Simulation summary

| Formula | Symmetry | Method | Result | measured |
|---|---|---|---|---|
| Sc2Te3 | #11 | r²SCAN+rVV10 | D_calc 5.23 g cm⁻³; E_coh 4.60 eV per atom | Sc2Te3 (Sc2Te3 type, rhombohedral, R-3m): density = 5.26 g/cm³ (298 K); Sc2Te3 (phase not stated): cohesive energy = 4.38 eV per atom (heats of formation) |
| BaAgCuTiSe4 | I-4 | DFT-r2SCAN | D_calc 5.35 g cm⁻³; decomposition energy ΔEd (compound minus competing phases) 72 meV atom⁻¹; E_coh 4.05 eV per atom | - |